DFT results

| Crystal | Symmetry | System | Theory | Result | observed |
|---|---|---|---|---|---|
| SnTlAgF6 | P312 | neutral Li at an interstitial site, 27-atom simulation cell, with respect to the elemental phases | DFT (r2SCAN) | energy of formation -2.12 eV | - |
| Ag2GeTe3 | Cmc2_1 | - | SevenNet-0 (machine-learned potential) | V/N 32.3 Å³ per atom | - |
| chalcopyrite GaCuS2 | - | Te substitutional on S, on 1 of 16 sublattice sites | DFT (r2SCAN) | computed largest gap near E_F 1.163 eV; computed electronic gap between occupied and empty levels 1.163 eV | undoped GaCuS2 (chalcopyrite, I-42d): band gap 2.4 eV (300 K) |
| Sn5BaTe6 | C2/m | neutral missing Te atom (site 1 of 2), 36-atom host supercell | hybrid DFT (HSE06) | computed largest gap near E_F 0.331 eV; computed electronic gap between occupied and empty levels 0.331 eV | - |
| Ga2In5Sb7 | F222 | - | DFT (PBEsol) | electronic DOS in a window of about ±0.4 eV centered on the Fermi energy 0.423 states/eV per atom | - |
| YB6 | Pm-3m | V substituting for Y, 1 in 8 | hybrid DFT (HSE06) | electronic DOS in a window of about ±0.4 eV centered on the Fermi energy 0.095 states/eV per atom; degree of spin polarisation around E_F -8.89 %; M_tot per cell 3.435 μ_B; max. atomic spin moment m_s 2.736 μ_B | - |
| SnSi11 | P31m | - | DFT (PBEsol) | computed largest gap near E_F 0.251 eV; computed electronic gap between occupied and empty levels 0.251 eV | - |
| PtCo4Fe | P6/mmm | - | DFT (r2SCAN) | electronic DOS in a window of about ±0.2 eV centered on the Fermi energy 0.709 states/eV per atom; degree of spin polarisation around E_F -64.68 %; G_Hill 40.27 GPa; Hill Young's modulus E_H 113.2 GPa; single-crystal elastic constant C11 339.4 GPa; single-crystal elastic constant C12 120.4 GPa | - |